Calculated properties

formula & symmetry & system & method & remark & result \\
\hline
Hf$_2$ZrTiO$_8$ & P2, No. 3 & - & PBE & - & lattice parameter a 5.601 Å; b-axis length 5.607 Å; length of lattice vector c 5.927 Å; calculated density 6.313 g cm⁻³; average nearest-neighbor distance ⟨d$_{NN}$⟩ 2.020 Å; conventional unit cell angle β 118.1 degrees \\
HfSiC$_2$ & P6$_3$mc, No. 186 & - & GW (G0W0 from PBE) & - & calculated band-gap energy 1.43 eV \\
Hf$_5$ZrN$_6$ & P2/m, No. 10 & - & PBEsol & - & volume 11.4 A^3/atom \\
ScPdSn & F-43m & on the lattice of ThPdSn & r²SCAN & without LO-TO splitting & highest phonon wavenumber at q = 0 (without LO–TO splitting) 137 cm^-1 \\